Calculated properties

RPBE predicts that an interfacial O vacancy in the SiO2/Si(001) model 3 (0.9 Å into the Si from interface 1, total charge 0, reaction: among the atoms of Si-Si + NH3, a step that breaks N-H and forms Si-H) (remark: one path at one site in one model; a more direct path may be much lower; not checked against measurements) has a forward barrier of 0.66 eV and a reverse barrier of 0.72 eV.